Calculated properties

Task: estimate the DFT (r2SCAN) result for the (11-20) face of BaVRuO₆ (No. 149) (7.7 Å thick) (remark: not the ground state).
Answer: electron affinity χ 4.80 eV

Task: estimate the DFT (r2SCAN) result for the (110) face of Ga₂SiS (No. 122) (9.8 Å thick).
Answer: electron affinity χ 4.24 eV

Q: What does DFT-LDA give for the (10-11) face of PbMn₂Cl₆ (No. 162) (12.4 Å thick)?
A: The electron affinity χ is 4.39 eV.

Q: What does BEEF-vdW give for the (110) face of Ca₂Ni₃O₈ (No. 12) (15.0 Å thick)?
A: The electron affinity χ is 5.16 eV.

Q: What does r²SCAN+rVV10 give for a nanosheet of PdCl₂?
A: The electron affinity χ is 5.53 eV.

Q: What does r²SCAN+D3(BJ)-ATM give for the (11-20) face of BaMoF₆ (No. 166) (11.2 Å thick)?
A: The electron affinity χ is 5.40 eV.

Q: What does DFT-LDA give for the (010) surface of TiIrGe (Pnma) (7.9 Å film)?
A: The electron affinity χ is 4.44 eV.

Q: What does hybrid DFT (HSE06) give for the (100) face of Cs₂ZnSnTe₄ (No. 121) (9.0 Å thick)?
A: The electron affinity χ is 3.49 eV.

Q: What does DFT (r2SCAN) give for the (001) surface of Sn3Se4 (C2/m) (12.4 Å film)?
A: The electron affinity χ is 4.98 eV.

Q: What does DFT (PBEsol) give for the (11-20) face of YAlCO (No. 166) (3.4 Å thick)?
A: The electron affinity χ is 2.26 eV.

Task: estimate the DFT (r2SCAN) result for the (010) surface of Cs2PdS2 (Immm) (7.4 Å film).
Answer: electron affinity χ 2.12 eV

Q: What does DFT-LDA give for the (11-20) face of Al₅P₃AsSb (No. 160) (8.0 Å thick)?
A: The electron affinity χ is 4.50 eV.